DFT results

diffusion of the pair of substitutional Si and a vacancy on Ta sites along the (10-12) twin boundary in WC-type TaN by r2SCAN (remark: not checked against measurements; not relaxed in its magnetic state) -> energy of the defect at the boundary minus that of the same defect in bulk TaN -1.51 eV